Computed values

r2SCAN+rVV10 predicts that C13H10Br2FNO [P-1] has a shear modulus of 3.7 GPa, a Young's modulus of 10.0 GPa, a Poisson ratio of 0.36, a density of 1.90 g/cm³, a hydrostatic bulk modulus of 12.1 GPa and a universal anisotropy index of 1.1.

r²SCAN gives RhRu2Ti3 [P4/mmm] a shear modulus of 93.5 GPa, a Young's modulus of 246 GPa, a Poisson ratio of 0.32, a density of 8.56 g/cm³, a hydrostatic bulk modulus of 222 GPa and a universal anisotropy index of 0.12.

r²SCAN gives GaGeNSr2 [P21/m] a shear modulus of 36.5 GPa, a Young's modulus of 89.2 GPa, a Poisson ratio of 0.22, a density of 4.71 g/cm³, a hydrostatic bulk modulus of 51.8 GPa and a universal anisotropy index of 0.34.

r2SCAN+rVV10 predicts that ClOTl3 [P63/mmc] has a shear modulus of 8.0 GPa, a Young's modulus of 22.0 GPa, a Poisson ratio of 0.38, a density of 8.68 g/cm³, a hydrostatic bulk modulus of 30.7 GPa and a universal anisotropy index of 2.1.

r²SCAN predicts that La3Ni2Y [C2/m] has a shear modulus of 14.6 GPa, a Young's modulus of 38.3 GPa, a Poisson ratio of 0.31, a density of 6.19 g/cm³, a hydrostatic bulk modulus of 33.8 GPa and a universal anisotropy index of 0.44.

r²SCAN predicts that Ba3In2Sr2 [R-3m] has a shear modulus of 9.8 GPa, a Young's modulus of 25.0 GPa, a Poisson ratio of 0.28, a density of 4.49 g/cm³, a hydrostatic bulk modulus of 18.8 GPa and a universal anisotropy index of 0.25.

r²SCAN gives Li3S4U [I4/mmm] a shear modulus of 35.4 GPa, a Young's modulus of 86.9 GPa, a Poisson ratio of 0.23, a density of 4.29 g/cm³, a hydrostatic bulk modulus of 50.8 GPa and a universal anisotropy index of 0.51.

r²SCAN gives Bi4Pd3Zr3 [I-43d] a shear modulus of 42.6 GPa, a Young's modulus of 113 GPa, a Poisson ratio of 0.33, a density of 10.7 g/cm³, a hydrostatic bulk modulus of 110 GPa and a universal anisotropy index of 0.00.

r²SCAN predicts that LuAM (Al2Lu4O9) has a shear modulus of 75.8 GPa, a Young's modulus of 195 GPa, a Poisson ratio of 0.29, a density of 7.70 g/cm³, a hydrostatic bulk modulus of 151 GPa and a universal anisotropy index of 0.05.

r²SCAN gives V2Zn [Fmmm] a shear modulus of 74.0 GPa, a Young's modulus of 193 GPa, a Poisson ratio of 0.30, a density of 6.92 g/cm³, a hydrostatic bulk modulus of 164 GPa and a universal anisotropy index of 0.53.

r²SCAN predicts that Cu3P4Sr2 [Ibam] has a shear modulus of 47.9 GPa, a Young's modulus of 120 GPa, a Poisson ratio of 0.25, a density of 4.94 g/cm³, a hydrostatic bulk modulus of 79.5 GPa and a universal anisotropy index of 0.13.

r2SCAN+rVV10 predicts that C2H4LiO5P [P21/c] has a shear modulus of 13.4 GPa, a Young's modulus of 35.1 GPa, a Poisson ratio of 0.31, a density of 1.99 g/cm³, a hydrostatic bulk modulus of 27.0 GPa and a universal anisotropy index of 1.1.